Simulation summary

Formula & Case & Theory & Remark & Solute binding energy relative to a substitutional site in bulk MoSi$_2$, negative if bound [eV] \\
\hline
Cl on the Si site at the (114)[1-10] symmetric tilt grain boundary in C11b MoSi$_2$ & substituted for the most compressed Si atom, one solute atom per 0.81 nm² of grain boundary & r²SCAN & not checked against measurements & -0.31 \\